Sn substituting for Ga, with F added, near the a-Al2O3/a-InGaZnO4 interface (at a depth of 2.5 Å in amorphous InGaZnO4 from interface 1) was studied in HSE06 (remark: one site in one model; includes a wider rearrangement of the stack; not checked against measurements), where its E_b(F) referenced to F interstitial 6.3 Å inside a-InGaZnO4, bound > 0, E_F = E_V of a-InGaZnO4 equals 0.65 eV and its F dissociation energy to interstitial F 6.3 Å into a-InGaZnO4, E_F at mid-gap of a-InGaZnO4 equals 0.65 eV.